According to RPBE on rescaled r2SCAN geometries, C bound to a monovacancy in cubic Ag (Fm-3m, #225) (exposed to CH4 and H2 at 1 bar each, equilibrium vacancy population, compound formation suppressed) (remark: not checked against measurements; a site further from the vacancy may bind it more) has a log10 of the equilibrium concentration of dissolved C in atoms per host atom at 100 °C of -69.1, a log10 of the equilibrium concentration of dissolved C in atoms per host atom at 400 °C of -35.4 and a log10 of the equilibrium concentration of dissolved C in atoms per host atom at 800 °C of -19.6.